First-principles data

1. ZrO2(001) (P4_2/nmc)/SrO(100) (Fm-3m): r²SCAN+rVV10 with HSE06 band edges valence band offset Ev(ZrO2) − Ev(SrO) -1.68 eV, conduction band offset Ec(ZrO2) − Ec(SrO) -0.765 eV
2. NiWO4(010) (P2/c)/MgWO4(010) (P2/c): r²SCAN+rVV10 with HSE06 band edges valence band offset Ev(NiWO4) − Ev(MgWO4) 0.866 eV, conduction band offset Ec(NiWO4) − Ec(MgWO4) -0.0609 eV
3. Fm-3m NaCl(100) on P-1 Nb2Se9(001): r²SCAN+rVV10 with HSE06 band edges valence band offset Ev(NaCl) − Ev(Nb2Se9) -1.83 eV, conduction band offset Ec(NaCl) − Ec(Nb2Se9) 3.37 eV
4. SrTa2O6(101) (Pnma)/SnS2(0001) (P-3m1): r²SCAN+rVV10 with HSE06 band edges valence band offset Ev(SrTa2O6) − Ev(SnS2) 0.769 eV, conduction band offset Ec(SrTa2O6) − Ec(SnS2) 3.29 eV
5. PbI2(0001) (P6_3mc) [4H polytype]/CaAl4O7(11-1) (C2/c): r²SCAN+rVV10 with HSE06 band edges valence band offset Ev(PbI2) − Ev(CaAl4O7) 1.04 eV, conduction band offset Ec(PbI2) − Ec(CaAl4O7) -2.64 eV
6. ZrGeO4(001) (I4_1/a)/LiTa3O8(010) (C2/c): r²SCAN+rVV10 with HSE06 band edges valence band offset Ev(ZrGeO4) − Ev(LiTa3O8) -0.272 eV, conduction band offset Ec(ZrGeO4) − Ec(LiTa3O8) 0.645 eV
7. Sb2Te3(0001) (R-3m)/MgAl2C2(0001) (P-3m1): r²SCAN+rVV10 with HSE06 band edges valence band offset Ev(Sb2Te3) − Ev(MgAl2C2) 0.0401 eV, conduction band offset Ec(Sb2Te3) − Ec(MgAl2C2) -2.27 eV
8. Pmmm KAuO2(010) on Pm-3m SrTiO3(110): r²SCAN+rVV10 with HSE06 band edges valence band offset Ev(KAuO2) − Ev(SrTiO3) 2.40 eV, conduction band offset Ec(KAuO2) − Ec(SrTiO3) 1.96 eV
9. TiS3(001) (P2_1/m)/Al2O3(0001) (R-3c), lattice match 4: r²SCAN+rVV10 with HSE06 band edges valence band offset Ev(TiS3) − Ev(Al2O3) 0.999 eV, conduction band offset Ec(TiS3) − Ec(Al2O3) -6.11 eV
10. Pmc21 AlGaN2(100) [wurtzite (11-20)] on P63mc GaN(11-20), fit 2: r²SCAN+rVV10 with HSE06 band edges valence band offset Ev(AlGaN2) − Ev(GaN) -0.454 eV, conduction band offset Ec(AlGaN2) − Ec(GaN) 0.735 eV
11. Cu2O(110) (Pn-3m)/Mg2GeO4(110) (Fd-3m), lattice match 2: r²SCAN+rVV10 with HSE06 band edges valence band offset Ev(Cu2O) − Ev(Mg2GeO4) 2.60 eV, conduction band offset Ec(Cu2O) − Ec(Mg2GeO4) -0.695 eV
12. HfSe3(001) (P2_1/m)/BiVO4(010) (C2/c): r²SCAN+rVV10 with HSE06 band edges valence band offset Ev(HfSe3) − Ev(BiVO4) 1.92 eV, conduction band offset Ec(HfSe3) − Ec(BiVO4) -0.389 eV
13. R3m GeTe(11-20) on Cmcm Sr3Sn2O7(100): r²SCAN+rVV10 with HSE06 band edges valence band offset Ev(GeTe) − Ev(Sr3Sn2O7) 3.11 eV, conduction band offset Ec(GeTe) − Ec(Sr3Sn2O7) -0.314 eV
14. I-42d ZnSiAs2(101) on P63/mmc WS2(0001): r²SCAN+rVV10 with HSE06 band edges valence band offset Ev(ZnSiAs2) − Ev(WS2) 0.289 eV, conduction band offset Ec(ZnSiAs2) − Ec(WS2) 0.478 eV
15. Cmcm CsCuO(100) on P42/nmc HfO2(100), fit 3: r²SCAN+rVV10 with HSE06 band edges valence band offset Ev(CsCuO) − Ev(HfO2) 2.88 eV, conduction band offset Ec(CsCuO) − Ec(HfO2) -1.24 eV
16. Gd3NbO7(010) (Cmcm)/HfZrO4(001) (P-1) [baddeleyite (001)]: r²SCAN+rVV10 with HSE06 band edges (remark: 4f levels left out) valence band offset Ev(Gd3NbO7) − Ev(HfZrO4) 1.48 eV, conduction band offset Ec(Gd3NbO7) − Ec(HfZrO4) 0.369 eV